Simulation summary

Compound, Space group, Case, Theory, Remark, ΔE_f [eV/atom]
V2CAs2, R-3m, "two-dimensional crystal, 1 layer", mBEEF, doubtful: it includes the strain energy of another functional's geometry, -0.44